Computed values

With r²SCAN ΔSCF, we obtain for an O atom (bonded to 2 Si at 1.62 to 1.63 Å with an angle of 133°; 3.2 Å into the amorphous SiO2 from the electrode's outer plane) in a stack of amorphous SiO2 between W(110) electrodes with 1.8 more O per nm² (remark: atoms' shifts narrowly missed their lab check; one small model of the interface; the stack has a lower, rebuilt form; the oxide's binding energies are probably too high) an O 1s BE (vs. EF, calibrated to one measured line) of 532.33 eV.

With DFT-r2SCAN, we obtain for an H atom (neighbours Ga at 1.61 Å (which has 4 O), In at 2.03 Å (5 O); nearest O at 2.48 and 2.65 Å) at an O vacancy holding one H (charge +1; as H on metal; the missing O was bonded to 1 In and 2 Ga; nearest metals Ga at 1.5 Å, Ga at 2.0 Å, In at 2.5 Å, In at 3.2 Å and Ga at 3.6 Å) in melt-quenched amorphous InGaZnO4 (quench rate 3 K/ps) (remark: such values missed their lab check, which had only other elements; a learned potential made the glass; includes a lasting rearrangement of the glass) a C_Q(²H) of 0.092 MHz and an EFG asymmetry parameter η of 0.09.